the reaction Ti(C6H6)* → Ti* + C6H6* on N/Ti-terminated TiN(100) by rev-vdW-DF2 -> TS Ti···C distance (bond cleavage) 3.02 Å, absolute value of the transition-state imaginary frequency, frozen slab 77 cm-1, transition-state net Bader charge of the adsorbate 0.31 e, ZPE correction to E$_a$,fwd -0.01 eV
reaction Ti(cyclo[CCHCHCHCH])(N(CH3)2)3* → Ti(N(CH3)2)3* + cyclo[CCHCHCHCH]* on Si/Ti-terminated C54-TiSi2(131) (axes a < b < c) by rev-vdW-DF2 (remark: the barrier may be too low, as DFT didn't follow the whole path) -> TS Ti···C distance (bond cleavage) 2.85 Å, absolute value of the transition-state imaginary frequency, frozen slab 32 cm-1, transition-state net Bader charge of the adsorbate -1.04 e, ZPE correction to E$_a$,fwd -0.08 eV